Within PBE0-D3(BJ)//ωB97X-D3(BJ), the I-loss channel forming IrO₂I⁻ in DEA to gaseous IrO₂I₂ (remark: not checked against measurements) is found to have a thermochemical threshold energy at 0 K of -1.85 eV. Within ωB97X-D3(BJ), gaseous GeCl3(Me-amd) (name: trichloro(N,N'-dimethylacetamidinato)germane) is found to have a zero-point energy of 3.741 eV. The Co impurity on the (110) surface of Mo (molybdenum) (Im3̄m, No. 229) (one terrace-adsorbed Co atom per 8.1 Å of ledge, on an unreconstructed vicinal (5 4 1̄) face with ledges along [11̄1] and terraces 11.5 Å across) was studied in r2SCAN+rVV10 on rescaled PBEsol geometries (remark: relaxed with another moment than this method's), where its magnetic moment of Co equals 1.6 μB. The point defect Liᵢ in TiN (titanium(III) nitride) (Fm3̄m, No. 225) was studied in DFT (r2SCAN) (remark: not checked against measurements), where its solution energy (against bulk Li) equals 4.13 eV. the reaction AlH(N(CH3)3)* → AlH* + N(CH3)3* on Pt(111) was studied in harmonic transition-state theory on optB88-vdW//rev-vdW-DF2 (remark: the same calculation in rev-vdW-DF2 missed its lab check on barriers; a pose with a barely broken bond is lower), where its log10 of the forward rate constant in s⁻¹ (200 °C) equals 6.1, its log10 of the forward rate constant in s⁻¹ (300 °C) equals 7.4 and its log10 of the forward rate constant in s⁻¹ (400 °C) equals 8.2. Within PBE0-D3(BJ)/SMD//B3LYP-D4, the aqueous cleavage of the Si-O bond of Si(OCH3)2(CH2OC(O)(C(CH3)(=CH2)))-OCH3 by OH⁻ (with 3 extra explicit water molecules and 1 M etchant, via an associative route) (remark: this method missed its lab check; the change with temperature is unreliable) is found to have a log10 of the Eyring rate per bond in s⁻¹ (80 °C, 1 mol/L of etchant) of 2.2. An O atom (bonded to 2 Ga and 1 Zn; 2.65 Å from the defect) at interstitial H (charge +1; as a hydroxyl; nearest metals Ga at 2.4 Å, Zn at 2.5 Å, Ga at 2.7 Å, Ga at 3.4 Å and Zn at 3.5 Å) in amorphous InGaZnO₄ with a low mass density of 5.24 g cm⁻³ was studied in HSE06 on r2SCAN geometries (remark: such values missed their lab check; a learned potential made the glass), where its quadrupole coupling C_Q of ¹⁷O equals 6.03 MHz. Within DFT (r2SCAN), an O atom (bonded to 1 Ga and 3 Zn; 3.59 Å from the defect) at an O vacancy (charge 0; the missing O was bonded to 1 In and 2 Zn; nearest metals Zn at 1.6 Å, Zn at 1.7 Å, In at 1.9 Å, Zn at 3.0 Å and Zn at 3.0 Å) in amorphous In-Ga-Zn oxide (In:Ga:Zn = 1:3:6) (remark: not checked against measurements; a learned potential made the glass; with the core hole its sign may differ) is found to have an initial-state O 1s binding-energy shift (relative to its element's mean in the defect-free film) of 0.41 eV and an initial-state O 1s binding-energy shift (relative to the same atom without the defect) of 0.02 eV. Within harmonic transition-state theory on RPBE//rev-vdW-DF2, the reaction Co(acac)* → Co* + acac* on Co(0001) (acac: acetylacetonate) (remark: the saddle has no imaginary mode on a rigid slab) is found to have a log10 of the forward rate constant in s⁻¹ (200 °C) of 5.3, a log10 of the forward rate constant in s⁻¹ (300 °C) of 6.4, a log10 of the forward rate constant in s⁻¹ (400 °C) of 7.3 and a log10 of the backward rate constant in s⁻¹ (300 °C, per site at unit coverages) of 8.0. Within transition-state theory on r2SCAN+rVV10, methoxytrimethylsilane adsorbed on amorphous Si3N4 with 4.3 NH2 and 4.3 NH per nm² (1.16 nm² cell, gas at 10 Pa) (remark: not checked against measurements; one patch of a glass that a learned potential made; the slab has a lower form) is found to have a log10 of the equilibrium fractional coverage by the intact molecule, ignoring reactions (250 °C) of -7.2. Within TASK on r2SCAN geometries, heavily tellurium-doped 3C-SiC (F-43m, doping concentration 3.0×10²¹ cm⁻³, 6.25% C-site substitution) (neutral dopants on a regular lattice, r2SCAN cell of the dopant-free crystal, SOC off) (remark: not checked against measurements; the mass is rough, as the band is strongly mixed) is found to have a band velocity relative to the undoped band's (corrected for the array's band folding, at the Fermi surface) of 1.01. Within HSE06 on r2SCAN+rVV10 geometries, h-BN-like Al₀.₈₃Sc₀.₁₇N with 4.17% In substitution on the cation sublattice, layers constrained to be planar (zero stress, one Al₃₈Sc₈In₂N₄₈ special quasirandom structure (SQS)) (remark: not checked against measurements) is found to have an energy relative to the wurtzite phase of 173.8 meV per formula unit.